{"formula": "hexagonal Y3CBi", "sg": "P63/mmc", "case": "(10-10) surface plane, 5.8 Å thin film", "xc": "HSEsol", "work function [eV]": 3.56}
{"formula": "SrAu2Sn2", "sg": "P21/m", "xc": "r²SCAN", "volume [Å³/atom]": 25.2}
{"formula": "orthorhombic Ta2Zn3Al3", "sg": "Pmmm", "case": "neutral V_Zn center (next to 4 Al, 4 Ta and 4 Zn), 32-atom host supercell, chemical potentials taken from the elemental phases", "xc": "PET-OMat-S (machine-learned potential)", "formation enthalpy [eV]": 1.27}
{"formula": "cubic Mn4Rh3AuSb4", "sg": "P-43m", "xc": "LAK", "DOS within ~0.4 eV of EF [states/eV per atom]": 0.458, "spin polarization near the Fermi level [%]": 16.40, "maximum atom-resolved spin moment [Bohr magnetons]": 4.148, "enthalpy of mixing ΔH_mix from the F-43m end members MnRhSb and MnAuSb [meV/atom]": -25.2}
{"formula": "monoclinic MgSc5N6", "sg": "C2/m", "xc": "PET-OMAD-S (machine-learned potential)", "volume [Å³/atom]": 11.1}
{"formula": "monoclinic ZrTi2SnSe8", "sg": "C2/m", "case": "2D form, 1 monolayer", "xc": "LDA", "work function [eV]": 5.80}
{"formula": "orthorhombic ZnSnPSb", "sg": "I212121", "case": "Pb_Sn center, 1 out of 8", "xc": "LDA", "remark": "doubtful: it includes the strain energy of another functional's geometry", "substitution energy E_sub [eV]": 0.63}
{"formula": "delafossite YCuO2", "sg": "R-3m", "case": "As_O center, 1 out of 14", "xc": "GGA-PBEsol", "cell spin magnetic moment [Bohr magnetons]": 1, "maximum atom-resolved spin moment [Bohr magnetons]": 0.206}
{"formula": "trigonal Sr3NbTi2O9", "sg": "P-3m1", "case": "neutral V_O center (next to 2 Ti), 30-atom simulation cell", "xc": "r2SCAN+D3(BJ)-ATM", "DOS within ~0.4 eV of EF [states/eV per atom]": 0.289}
{"formula": "WRu3SiGe", "sg": "I4/mmm", "xc": "r²SCAN", "DOS within ~0.4 eV of EF [states/eV per atom]": 0.417, "enthalpy of mixing ΔH_mix from the P4/mmm end members WRu3Si2 and WRu3Ge2 [meV/atom]": 16.92}
{"formula": "Mg4Zn4S7Se", "sg": "Pm", "case": "neutral Zn vacancy (site 3 of 4), 32-atom cell, from the pure elements", "xc": "SCAN+rVV10", "remark": "doubtful: it includes the strain energy of another functional's geometry", "formation enthalpy [eV]": 4.45}
{"formula": "monoclinic Y5SiSe5", "sg": "C2/m", "xc": "LDA", "DOS within ~0.4 eV of EF [states/eV per atom]": 0.218}